r2SCAN ΔSCF on r2SCAN+rVV10 geometries gives an O atom (in H2IO3Si; bonded to 2 O) of the adsorbed product of the step O-SiH2I* + O3 → O-SiHI(OOOH)* (earlier: SiH2I2 binds at O-H and loses I as HI) on α-cristobalite SiO2(101) with 4.9 single silanols per nm² (coverage 0.61 per nm²) (remark: its lab check passed, but had no case like this; the product may have lower forms) an initial-state contribution to the substrate-referenced oxygen 1s binding-energy shift of 3.45 eV.
harmonic transition-state theory on RPBE//rev-vdW-DF2 predicts that the reaction Si2H6* → 2 SiH3* on Si-terminated C54-TiSi2(111) precovered with 5.9 I per nm² (1.36 nm² cell) (remark: the layer has a lower arrangement that the search missed; the saddle has no imaginary mode on a rigid slab; the surface itself rearranges; the layer rearranges into a higher form than its reference, and a lower one may exist) has a base-10 logarithm of the reaction probability per incident gas molecule at 300 °C, if not blocked by the layer of -26.5.
r2SCAN on r2SCAN+rVV10 geometries gives a Hf atom (bonded to 4 Cl, and to 2 S and Zn of the surface) of intact adsorbed HfCl4 on bare zinc-blende ZnS(110) (areal coverage of 0.82 per square nanometer) (remark: less sure, as electrons probably drifted into a level that the hole pulls down) a Hf Bader charge (core-hole state, incl. hole charge) of 2.30 e and an extra electrons in the adsorbate's Bader volumes with the core hole relative to the ground state (overestimate of charge transfer) of 0.38.
optB88-vdW//rev-vdW-DF2 gives the reaction H2* → 2 H* on Rh(211) precovered with 2.2 (MeCp) per nm² (1.78 nm² cell) (remark: the same calculation in rev-vdW-DF2 missed its lab check on clean surfaces' barriers; any barrier to entering the layer is left out; no saddle, as the path falls straight to the products) a barrier along the proposed path, relative to the gas-phase reactant of -0.27 eV.
r2SCAN on HSE06 geometries predicts that the (Sr_Hf–Ta_Hf) defect complex in monoclinic hafnium oxide (charge -2, spin 1/2, about C1 symmetry, nucleus: O with 1 Hf at 1.98 Å, 1 Ta at 2.00 Å and 1 Sr at 2.43 Å, 2.0 Å from the atom with the most spin) has a site spin magnetisation (Voronoi-cell integration) of 0.039 electrons.
r2SCAN on HSE06 geometries predicts that Ga on Si's site next to interstitial Mn in diamond cubic Si in Fd-3m (charge +1, spin 5/2, about C3v symmetry, nucleus: Si with 4 Si at 2.35 to 2.36 Å, 4.62 Å from the atom with the most spin, mean of 3 alike) has a site spin magnetisation (Voronoi-cell integration) of 0.008 electrons.
HSE06 predicts that the (Ca_Ga–F_N) defect complex in hexagonal gallium nitride (charge 0, spin 1/2, about C1 symmetry, nucleus: Ga with 3 N at 1.96 Å, with the most spin) (remark: this charge is never the stable one; the isotropic part lacks core polarization) has a smallest-magnitude principal value of the ⁶⁹Ga hyperfine tensor of 2011 MHz, a middle principal value of A(⁶⁹Ga) by magnitude of 2013 MHz and a principal value of A(⁶⁹Ga) with the greatest magnitude of 2307 MHz.
r2SCAN gives a Ga atom (with a share of the trapped electrons; neighbours O at 1.88, 1.90 and 1.91 Å; nearest metal Ga at 2.41 Å; 4.21 Å from the defect) at interstitial H (charge -1; as a hydroxyl; nearest metals Zn at 2.2 Å, Zn at 2.5 Å, Ga at 2.7 Å, Ga at 2.8 Å and Ga at 3.0 Å) in amorphous Ga-Zn oxide (Ga:Zn = 1:1) (remark: not checked against measurements; a learned potential made the glass; metals trap two of the electrons; without the cell's charged background, about 0.2 eV higher per unit of positive charge; with the core hole its sign may differ) an initial-state Ga 1s core-level binding energy shift relative to the Ga average in the defect-free film of -0.36 eV and an initial-state Ga 1s core-level shift (CLS) from the same atom's binding energy in the pristine structure of -0.15 eV.
r2SCAN molecular dynamics gives the recoil ejection of O from the surface of Si0.5Ge0.5(100)-(2 × 1) with singly H-capped dimer atoms and 3.3 × 10¹⁴ cm⁻² of added O (O sitting 1.36 Å below the top atom, 2-fold coordinated to substrate Si, one run after a 12.35 eV kick straight out along the normal, lateral cell area 1.22 nm², 0 K) a normal component of the O kinetic energy after 58.73 fs of 0.58 eV and a normal component of the O kinetic energy after 80.17 fs of 0.47 eV.
DD-r2SCAN predicts that Ga on Al's site next to interstitial H in α-Al2O3 in R-3c (net spin 0 μB at charge +1 and 1 μB at charge 0, in a metastable form at charge +1) (remark: one charge is never the lowest (negative U); one vibration describes it poorly; from an extrapolated curve; such values missed their lab check) has a Huang-Rhys parameter for charge state 0, from the relaxed geometry of charge state +1 of 58.
r2SCAN+rVV10//rev-vdW-DF2 predicts that CH3CH(CH3)OH adsorbed on Mo(110) with a precoverage of 4.5 N(CH3)2 nm⁻² (in-plane cell area 1.12 nm²) (remark: the same calculation in rev-vdW-DF2 missed its lab check on clean surfaces; it binds differently on the clean surface) has an E_ads − E_ads(clean surface), positive if weaker of 0.82 eV.
transition-state theory on r2SCAN+rVV10 gives an individual V atom on the (100) surface of Au (remark: this method missed its lab check on barriers; the prefactor is assumed, and may be tenfold off) an adatom-surface atom exchange rate per path at 25 °C of 8.2e+08 s⁻¹, an adatom-surface atom exchange rate per path at 100 °C of 4.8e+09 s⁻¹, an adatom-surface atom exchange rate per path at 250 °C of 3.6e+10 s⁻¹ and an adatom-surface atom exchange rate per path at 400 °C of 1.1e+11 s⁻¹.
PBE0-D3(BJ)//ωB97X-D3(BJ) gives the oxidative addition of CH3CH2I at the Rh centre of Rh(Me-amd)(CO) in the gas phase to yield Rh(Me-amd)(C2H5)I(CO) (Me-amd: N,N'-dimethylacetamidinate) (remark: the same calculation in ωB97M-V missed its lab check on activation energies; backside and radical paths weren't searched) a singlet TS enthalpy relative to isolated reactants (T = 298 K) of -48.6 kJ mol⁻¹.
r2SCAN gives the (C_B–C_N) defect complex in hexagonal boron nitride (at the measured lattice, charge 0, C2v symmetry, local vibrational mode: the only one, shared by the defect's C and C) (remark: may lie within the host's longitudinal optical band) a proportion of the vibrational mode's kinetic energy carried by one atom of the defect's carbon pair of 0.38, a fraction of the mode's kinetic energy on the other of the two defect C atoms of 0.33, a fraction of the mode's kinetic energy on one N atom 1.41 Å from the defect C atom of 0.02 and an angle between the c axis and the displacement of one of the two C atoms in the defect of 90 deg.
harmonic transition-state theory on rev-vdW-DF2 predicts that the elementary step HCHO* → CH2* + O* on the Ir(111) surface precovered by 2.5 Me-amd nm⁻² (1.61 nm² cell, Me-amd: N,N'-dimethylacetamidinate) (remark: this method missed its lab check on clean surfaces' barriers; any barrier to entering the layer is left out) has a base-10 logarithm of the reaction probability per incident gas molecule at 300 °C, if not blocked by the layer of -4.1.
r2SCAN+rVV10 gives the clean distorted cubic TaN(100) surface with an adsorbed In_4 cluster (lowest-energy isomer identified, without surface reaction) (remark: this method missed its lab check; the slab's magnetism may be an artefact; a cluster changed between flat and heaped in this method; the heaped form may be barely stable, or a saddle; a soft, vacancy-free slab, unlike the real crystal) an island binding energy per atom with respect to well-separated adatoms (> 0 if bound) of 0.22 eV, an energy to remove one atom from the cluster as an isolated adatom of 0.17 eV, a per-atom atomization energy of the supported cluster, to free atoms and the bare surface of 2.68 eV and a splitting energy into 2-atom + 2-atom adsorbed clusters of 0.32 eV.
optB88-vdW//rev-vdW-DF2 gives the formation of Pt(CH3C(O)CHC(CH2)O)(acac)* and OH* from Pt(acac)2* and O* on Pt(111) (acac: acetylacetonate) (remark: this method puts whole depositions too far uphill) a ΔE of reaction with adsorbates at infinite separation of -0.22 eV.
PBEsol ΔSCF on r2SCAN+rVV10 geometries gives a C atom (in C2F3O2; bonded to 3 F and C) of the adsorbed product of the step OH* + CF3COOH → O2CCF3* + H2O on hydroxylated β-Ga2O3(010), with 5.8 terminal OH and 5.8 bridging OH per nm² (coverage 0.73 per nm²) (remark: its lab check passed, but had no case like this; the product may have lower forms) a C 1s binding energy (referenced to the vacuum level of the adsorbate-free surface, calibrated to one measured line) of 297.46 eV.
HISS gives Ge on Hf's site in HfZrO4 in Pc (net spin 0 μB at charge 0 and 1 μB at charge -1) (remark: one charge is never the lowest (negative U)) a mass-weighted atomic displacement between the relaxed 0 and -1 charge states of 5.00 amu^½ Å and a maximum atomic displacement between charge states 0 and -1 of 0.67 Å.
r2SCAN+rVV10 gives a free-standing wurtzite (P6_3mc) GaN(0001) slab with 7 cation layers (2 × 2, OH⁻ and H⁺ adsorbed on the positive and negative faces respectively, 3 of each per cell, 1 In for Ga per 35 Å² cell in the middle layers) (remark: not checked against measurements) a mean bond-vector displacement upon doping in cation plane 7, counted from the positive polarization face of 0.00 Å.
r2SCAN on r2SCAN+rVV10 geometries gives a surface Al atom (bonded to 3 N, and to O of the adsorbate; 1.8 Å below the adsorbate-free surface's top heavy atom) beside reacted acetic acid (split into C2H3O2 (on Al) and H (on O)) on AlN(0001) with H2O adsorbed on a quarter of the first-layer Al atoms and OH on all the others (areal coverage of 1.00 per square nanometer) (remark: the slab has an unscreened polarization field; the surface is metastable, as it has a lower form; other products may be lower) an atoms-in-molecules (AIM) charge on Al in the ground state of 2.43 e and an Al Bader charge (core-hole state, incl. hole charge) of 2.77 e.
r2SCAN+rVV10 predicts that an F atom (bonded to C, and to Ru of the surface) of intact adsorbed CF2 on Ru(0001), with a quarter layer of O in hcp hollows (2×2) (coverage 0.99 per nm²) (remark: at best metastable, as a reacted form is lower) has a bonded F–C distance of 1.42 Å, a length of the F-Ru bond to the substrate of 2.40 Å and a height above the topmost non-hydrogen atom of the adsorbate-free surface of 1.0 Å.
HSE06 on r2SCAN+rVV10 geometries predicts that Tm-doped antipolar orthorhombic Pbca HfO2 with 12.5% Tm on the cation sites and 3.12% charge-compensating O vacancies on the O sites (0 GPa, Hf28Tm4O62 quasirandom supercell, single configuration) (remark: not checked against measurements) has a total energy difference with respect to the polar Pca2_1 polymorph of -1.8 meV per formula unit.
r2SCAN+rVV10 predicts that fluorinated anatase TiO2(001), with 4.7 terminal F per nm², after replacing 0.8 O per nm² by 2 F each (1.28 nm² cell) (remark: a rebuilt layer, which a real surface needn't reach) has a mean Bader charge before modification of surface Ti bonded to 1 F of the added atoms of 2.32 e, a mean net atomic charge (Bader) after modification, surface Ti with 1 added F neighbours of 2.40 e, an average initial length of the Ti–O back bonds left unbroken by the modification, for surface Ti atoms that bond to 1 added F of 1.905 Å and a dbb(Ti–O), mean over intact back bonds, after modification, surface Ti bonded to 1 added F of 1.951 Å.